Computed values

Y3GeS2 (P-3m1) by r²SCAN+rVV10 → bulk modulus K 83 GPa
Zr5TcZn4 (P4/mmm) by DFT-r2SCAN → bulk modulus K 123 GPa
CaZnSi (P63/mmc) by r²SCAN+rVV10 → bulk modulus K 62 GPa
Sr2Ag3In (Cm) by DFT-r2SCAN → bulk modulus K 44 GPa
Li2AuGa (F-43m) by DFT-r2SCAN → bulk modulus K 69 GPa
NaPrF4 (P1) by r²SCAN+rVV10 → bulk modulus K 75 GPa
Ti5Co6Cu (P-3m1) by DFT-r2SCAN → bulk modulus K 163 GPa
Sr3CaO4 (Pm-3m) by DFT-r2SCAN → bulk modulus K 98 GPa
Fe2NiPt4Cu (P4mm) by DFT-r2SCAN → bulk modulus K 220 GPa
GdPd3As2 (C2/m) by DFT-r2SCAN → bulk modulus K 131 GPa
4H-BaMnO3 by DFT-r2SCAN → bulk modulus K 135 GPa
Sr3LaV3O10 (P4/mmm) by DFT-r2SCAN → bulk modulus K 172 GPa